First-principles data

BEEF-vdW predicts that tetragonal V5RhPt4 (P4/mmm, no. 123) has a density of states within about 0.4 eV of the Fermi level of 0.960 states/eV per atom.
AM05 predicts that the (001) facet of α-Mg2C3 (3.7 Å thick film) has an ionization energy of 3.63 eV.